DFT results

| Formula | System | Theory | Remark | Core-level Ta 4f7/2 binding-energy shift (relative to the substrate's own line) [eV] |
|---|---|---|---|---|
| clean, distorted cubic TaN(100) surface | surface Ta atom (bonded to 5 N, and to Si of the adsorbate; 0.5 Å below the adsorbate-free surface's top heavy atom) beside reacted SiI4 (split into I2Si (on Ta) and 2 × I (on Ta)), areal coverage of 0.65 per square nanometer | PBEsol ΔSCF on r²SCAN+rVV10 geometries | its lab check passed, but had no case like this; the thin slab distorts; the surface is metastable, as it has a lower form; the slab is probably too thin, so it may be 0.4 eV off; other products may be lower | -0.49 |